Calculated properties

Compound & Symmetry & Case & Method & Remark & Result \\
\hline
Co3NiCu4 & Fmm2 & - & r²SCAN & - & net spin moment 0.77 μB per atom \\
Ni8P & I4/mmm & (110) surface plane, t_film = 10.3 Å & PET-OMat-S (machine-learned potential) & - & E_surf 2.44 J m⁻² \\
ordered Sn0.25Si0.75 & Pm & Vac_{Si}^{×} defect (site 9 of 9), calculated in a cell of 24 atoms & LDA & - & density of states within about 0.4 eV of the Fermi energy 0.175 states/eV per atom \\
Pd3Se & Cmcm & (110) surface plane, t_film = 9.1 Å & BLYP & - & density of states within about 0.2 eV of the Fermi energy 0.664 states/eV per atom \\
Pb3Hf2SnO9 & P3m1 & Vac_{Hf}^{×} defect (site 2 of 2), supercell size: 30 atoms, reference: pure elements & SCAN+rVV10 & doubtful: it includes the strain energy of another functional's geometry & defect formation enthalpy ΔHf 16.95 eV \\
Cu2SnTe3 & Cm & Si_{Cu} defect, 1 out of 10 & PBEsol & - & substitution energy 1.65 eV \\
MgMnCr4Se8 & F-43m & - & HSE06 & - & calculated largest gap near EF 1.257 eV; calculated energy separation between the highest filled and lowest empty states 1.257 eV; max. atomic spin moment ms 4.449 μ_B \\
Ca3La2 & R-3m & Vac_{La}^{×} defect, supercell size: 35 atoms, chemical potential limit: Ca-rich & PET-OMat-S (machine-learned potential) & - & defect formation enthalpy ΔHf 1.51 eV \\